{"compound": "AsPtU", "space_group": "P63mc, No. 186", "method": "r2SCAN", "net spin moment [μB per atom]": 0.99}
{"compound": "BrClSr", "space_group": "Pnma, No. 62", "method": "PBE", "net spin moment [μB per atom]": 0.00}
{"compound": "trimanganese silicide", "space_group": "I4/mmm, No. 139", "method": "r2SCAN", "net spin moment [μB per atom]": 0.27}
{"compound": "F5FeOZr", "space_group": "Pmc21, No. 26", "method": "PBE", "net spin moment [μB per atom]": 0.00}
{"compound": "Cl2CrFLi", "space_group": "C2/c, No. 15", "method": "r2SCAN+U", "remark": "the magnetic order is undecided", "net spin moment [μB per atom]": 0.00}
{"compound": "LuO11Sr2Ta3", "space_group": "P63/m, No. 176", "method": "HSE06", "net spin moment [μB per atom]": 0.00}
{"compound": "CsLiCaTe2", "space_group": "I-4m2", "method": "HSEsol", "net spin moment [μB per atom]": 0.00}
{"compound": "CoGe2LiO6", "space_group": "P1, No. 1", "method": "r2SCAN+U", "net spin moment [μB per atom]": 0.00}
{"compound": "ILuNd2O4", "space_group": "P4/mmm, No. 123", "method": "PBE", "remark": "4f moments left out", "net spin moment [μB per atom]": 0.00}
{"compound": "Ba2BiLaO6", "space_group": "R-3, No. 148", "method": "HSE06+D3", "net spin moment [μB per atom]": 0.00}
{"compound": "K2Mn2ReO6", "space_group": "C2/m", "method": "r2SCAN", "net spin moment [μB per atom]": 0.00}
{"compound": "RbCr2F6", "space_group": "I-4m2", "method": "r2SCAN+U", "net spin moment [μB per atom]": 0.00}
{"compound": "RbAu", "space_group": "Pm-3n", "method": "PBE", "net spin moment [μB per atom]": 0.00}
{"compound": "Cl7TcW", "space_group": "C2/m, No. 12", "method": "r2SCAN+U+rVV10", "net spin moment [μB per atom]": 0.67}
{"compound": "potassium diuranate", "space_group": "P21/m, No. 11", "method": "r2SCAN+rVV10", "net spin moment [μB per atom]": 0.00}
{"compound": "BaSi2S5", "space_group": "P-421c", "method": "r2SCAN", "net spin moment [μB per atom]": 0.00}
{"compound": "trigonal Te", "space_group": "P3121", "method": "r2SCAN+D4", "net spin moment [μB per atom]": 0.00}
{"compound": "TlAl(SO4)2", "space_group": "P-3m1", "method": "HSE06", "net spin moment [μB per atom]": 0.00}
{"compound": "FGa3O4", "space_group": "P-3, No. 147", "method": "r2SCAN+rVV10", "net spin moment [μB per atom]": 0.00}
{"compound": "Cl6Hg2KNa", "space_group": "Pmc21, No. 26", "method": "r2SCAN+rVV10", "net spin moment [μB per atom]": 0.00}
{"compound": "Ni6Se4Si", "space_group": "I4/mmm, No. 139", "method": "r2SCAN+rVV10", "remark": "the magnetic order is undecided", "net spin moment [μB per atom]": 0.00}
{"compound": "InSc2Zn", "space_group": "Fm-3m, No. 225", "method": "r2SCAN", "remark": "the magnetic order is undecided", "net spin moment [μB per atom]": 0.04}
{"compound": "CuGaLa", "space_group": "Pnma, No. 62", "method": "r2SCAN", "net spin moment [μB per atom]": 0.00}
{"compound": "Br6ReV", "space_group": "R3, No. 146", "method": "r2SCAN+U", "net spin moment [μB per atom]": 0.00}
{"compound": "filled skutterudite LaOs4P12", "space_group": "Im-3, No. 204", "method": "PBE", "net spin moment [μB per atom]": 0.00}
{"compound": "Al2LiTi", "space_group": "I4/mmm, No. 139", "method": "r2SCAN", "net spin moment [μB per atom]": 0.00}
{"compound": "Na2Pt3Si5", "space_group": "Ibam, No. 72", "method": "r2SCAN", "net spin moment [μB per atom]": 0.00}
{"compound": "CuNbS2", "space_group": "P63mc, No. 186", "method": "PBE", "net spin moment [μB per atom]": 0.00}
{"compound": "yttrium oxide chloride", "space_group": "R-3m, No. 166", "method": "vdW-DF-cx", "net spin moment [μB per atom]": 0.00}
{"compound": "La2CoGeSb", "space_group": "P4/nmm", "method": "r2SCAN", "remark": "the magnetic order is undecided", "net spin moment [μB per atom]": 0.36}
{"compound": "Cl6Cs2CuIn", "space_group": "R-3m, No. 166", "method": "r2SCAN+rVV10", "net spin moment [μB per atom]": 0.00}
{"compound": "Bi2CuO4", "space_group": "C2/c", "method": "r2SCAN", "net spin moment [μB per atom]": 0.00}